Computed values

| Formula | Symmetry | System | Method | Remark | Result |
|---|---|---|---|---|---|
| amorphous In-Ga-Zn oxide (In:Ga:Zn = 1:4:1) | - | O atom (of a hydroxyl; neighbours In at 2.16 Å (which has 6 O), In at 2.45 Å (6 O); H at 0.970 Å; 0.97 Å from the defect) at interstitial H (charge +1; as a hydroxyl; nearest metals In at 2.5 Å, In at 2.7 Å, Ga at 3.0 Å, In at 3.2 Å and In at 3.3 Å), 1 eV broadening, energy scale calibrated to ZnO's measured peak | LAK with a full core hole on r2SCAN geometries | such values missed their lab check; a learned potential made the glass | photon energy at which the O K-edge absorption cross section first reaches 0.25 Mb 532.88 eV; O K-edge XAS centroid (528–548 eV) 538.73 eV; E_peak (O K-edge XAS, peak 1 of 2) 535.2 eV; hν at the 2nd of 2 O K-edge absorption maxima 539.9 eV |
| the reaction SiH2Cl2* → SiHCl2* + H* on Si-terminated Mo3Si(110) precovered with 8.9 Cl per nm² | - | 1.35 nm² cell | harmonic transition-state theory on RPBE//rev-vdW-DF2 | the barrier may be too low, as DFT didn't follow the whole path | log10 of the reactive sticking probability at 300 °C, assuming no blocking by the layer -32.7 |
| NH3* dissociation to NH2* and H* on the Ru(10-15) surface at a Cp precoverage of 1.8 nm⁻² | - | surface cell area 1.69 nm² | optB88-vdW//rev-vdW-DF2 | not checked against measurements | reaction energy for separately adsorbed reactants and products -0.64 eV |
| pristine (110) facet of Ta | - | ordered monolayer of the phosphonic acid C12H24F3O3P (R-PO(OH)2 → RPO3H* + ½ H2, R = 12,12,12-trifluorododecyl), Γ = 3.72 molecules nm⁻², 2/cell | rev-vdW-DF2 | this kind of calculation missed its lab check | film thickness from the topmost atom of the uncoated substrate to the topmost atom of the monolayer, ignoring hydrogen 14.7 angstrom |
| GaAl3P4 | P-43m, No. 215 | P-site Sn, ordered alloy | r2SCAN with HSE06 band edges | a charge may not be stable; may be too deep; this method missed its lab check | charge-state transition level (+/2+) referenced to the VBM 0.12 eV; charge-state transition level (+/2+) under the CBM 2.19 eV |
| diamond cubic Si | Fd-3m | Se on Si's site next to Te on Si's site, charge +1, spin 1/2, about C3v symmetry, nucleus: Si with 4 Si at 2.35 to 2.36 Å, 3.68 Å from the atom with the most spin, mean of 6 alike | HSE06 | probably depends on the cell's size; sensitive to the k-mesh; the isotropic part lacks core polarization | weakest principal silicon-29 hyperfine coupling -13.5 MHz; ²⁹Si A-tensor principal component of second-largest magnitude -14.4 MHz; largest-magnitude principal component of A(²⁹Si) -15.9 MHz |
| amorphous In2O3 | - | O atom (bonded to 4 In; 2.56 Å from the defect) at an O vacancy (charge +2; the missing O was bonded to 3 In; nearest metals In at 2.2 Å, In at 2.4 Å, In at 2.6 Å, In at 3.0 Å and In at 3.4 Å) | r2SCAN | such values missed their lab check; a learned potential made the glass | ¹⁷O C_Q 1.67 MHz; electric field gradient asymmetry parameter 0.85 |
| reaction Ru(tmm)(CO)3* → Ru(CO)3* + tmm* on Al-terminated RuAl(100) precovered with 3.1 CH3CH(CH2)CH3 per nm² | - | 1.61 nm² cell, tmm: trimethylenemethane | r2SCAN+rVV10//rev-vdW-DF2 | the same calculation in rev-vdW-DF2 missed its lab check on clean surfaces' barriers; only an estimate, as no saddle converged | Ea from the adsorbed reactant 3.16 eV; energy of the activated complex relative to the reactant in the gas phase 2.07 eV |
| interstitial Si near the interface of HfO2/SiO2 on Si(001) | - | 2.6 Å into the amorphous SiO2 from interface 1, the upper (001) face of Si against SiO2, bonded to 2 O at charge +2, bonded to 1 O + 2 Si at charge -2 | HSE06 | one site in one model; one charge is only metastable; includes a wider rearrangement of the stack; the defect moves or rebonds away from this site; this method missed its lab check; includes rebonding | mass-weighted distortion ΔQ (0/-1) 24.4 amu^½ Å |
| amorphous-phase InGaZnO4 | - | In atom (with a share of the trapped electrons; neighbours O at 2.10, 2.21, 2.34 and 2.41 Å; nearest metal In at 2.98 Å; 2.09 Å from the defect) at an O vacancy with one H 4.1 Å away (charge -1; as H on metal; the missing O was bonded to 2 Ga and 1 Zn; the metals nearest to the vacant site are In at 2.0 Å, In at 2.1 Å, In at 2.4 Å, Ga at 2.8 Å and Ga at 3.5 Å) | r2SCAN | such values missed their lab check, which had only other elements; a learned potential made the glass; it may ionize in a larger cell; metals trap two of the electrons, and in HSE06 such forms are almost never as stable as charge +1; the sign means little, as η is near 1 | ¹¹⁵In quadrupolar coupling constant C_Q 396 MHz; electric field gradient asymmetry parameter 0.93 |
| uncovered, distorted (100) face of TaN in its cubic phase | - | reacted CH3F (split into CH3 (on Ta) and F (on Ta)), surface coverage 0.65 nm⁻² | r2SCAN on r2SCAN+rVV10 geometries | the thin slab distorts; the surface is metastable, as it has a lower form; other products may be lower | work function of the adsorbate-covered surface 3.71 eV |
| sublimation of VF5 | - | chain structure, space group Pnma, 8 formula units per primitive cell | rev-vdW-DF2 | this method missed its lab check on differences between like compounds | ΔZPE of sublimation -2.8 kJ mol⁻¹ |